First-principles data

Task: estimate the MS-B86bl result for hexagonal Y3PtAl3Si2 (P-62m, hexagonal) (remark: doubtful: it includes the strain energy of another functional's geometry).
Answer: formation energy from the elements -0.90 eV atom⁻¹

Task: estimate the r2SCAN+D3(BJ) result for the (10-10) face of trigonal In2AlN3 (P-3m1, trigonal) (slab thickness = 8.2 Å).
Answer: specific surface energy 2.55 J m⁻²

Q: What does hybrid DFT (HSE06) give for the (010) face of monoclinic Ti2GeO6 (C2/c, monoclinic) (slab thickness = 12.3 Å)?
A: The CBM depth below vacuum is 2.84 eV.

Task: estimate the r2SCAN+rVV10 result for a neutral vacant copper site in tetragonal CaNiCuSi2 (I-4m2, tetragonal) (25-atom simulation cell, with respect to the elemental phases).
Answer: ΔEf 1.18 eV

Task: estimate the TASK result for neutral oxygen at an interstitial site in cubic TiAl7 (Fm-3m, cubic) (32-atom supercell).
Answer: density of states within about 0.4 eV of the Fermi energy 0.450 states/eV per atom

Q: What does PET-OMAD-S (machine-learned potential) give for triclinic CuAg3Sn2S4Se2 (P1, triclinic)?
A: The formation energy from the elements is -0.25 eV atom⁻¹.

Q: What does DFT-LDA give for hexagonal SiCo3Ge2 (P6/mmm, hexagonal) (remark: doubtful)?
A: The density of states within about 0.4 eV of the Fermi energy is 0.605 states/eV per atom.

Task: estimate the TASK result for a sulfur atom occupying an oxygen lattice site in tetragonal ReOCl4 (I4, tetragonal) (1/5 substitution).
Answer: total spin moment per cell 5 μ_B and max. atomic spin moment ms 1.002 μ_B

Q: What does rMS-RPBEl give for rhombohedral MgHgZn2S4 (R3m, rhombohedral)?
A: The directional harmonic mean hole mass ⟨1/mh*⟩⁻¹ is 0.511 m_e.

Task: estimate the hybrid DFT (HSE06) result for a neutral Xe interstitial in La8Si5As (I-4) (28-atom cell).
Answer: density of states within about 0.4 eV of the Fermi energy 0.582 states/eV per atom

Q: What does LAK give for YInO3 (Pnma) (remark: doubtful: it includes the strain energy of another functional's geometry)?
A: The formation energy from the elements is -2.92 eV atom⁻¹.

Task: estimate the DFT (r2SCAN) result for the (0001) face of rhombohedral Ni3AuSb8 (R-3, rhombohedral) (slab thickness = 7.3 Å).
Answer: specific surface energy 1.07 J m⁻²

Q: What does r2SCAN+SOC give for the (110) face of tetragonal Au8Ag (I4/mmm, tetragonal) (slab thickness = 12.2 Å)?
A: The work function φ is 5.07 eV.

Task: estimate the DFT (PBEsol) result for an indium atom occupying a tin lattice site in orthorhombic SnGe5Si2 (Pmm2, orthorhombic) (1/4 substitution).
Answer: density of states within about 0.4 eV of the Fermi energy 0.133 states/eV per atom

Task: estimate the DFT (PBEsol) result for a neutral Zr-on-Ru antisite in ScZrRu2 (Fm-3m) (32-atom cell, from the pure elements).
Answer: ΔEf 2.38 eV

Task: estimate the DFT (PBEsol) result for a neutral iron-on-cobalt antisite (next to 4 Fe, 5 Ni and 3 Pt) in monoclinic Fe3Co2Pt3Ni4 (Pm, monoclinic) (24-atom simulation cell, with respect to the elemental phases).
Answer: ΔEf 0.01 eV